Compound & Symmetry & Functional & Result \\
\hline
FePd$_2$PtNi$_4$ & P4mm & EAM (force field) & B$_0$ 174 GPa \\
SiGe3C4 & P-43m & GGA-PBEsol & mean atomic volume 11.5 Å³/atom \\